Calculated properties

1. glassy In<sub>2</sub>O<sub>3</sub>, In atom (neighbours O at 2.08, 2.10, 2.14 and 2.30 Å; H at 1.88 Å; nearest metal In at 3.29 Å; 1.88 Å from the defect) at an O vacancy holding two H (charge +2; as one H on metal and a hydroxyl; the missing O was bonded to 3 In; nearest metals In at 2.2 Å, In at 2.3 Å, In at 2.4 Å, In at 3.2 Å and In at 3.2 Å): r2SCAN (remark: not checked against measurements; a learned potential made the glass; without the cell's charged background, about 0.2 eV higher per unit of positive charge; with the core hole its sign may differ) initial-state In 1s core-level shift (CLS) from the mean In binding energy in the defect-free film 0.52 eV, initial-state contribution to the In 1s binding energy shift, referenced to the same atom with no defect present 0.65 eV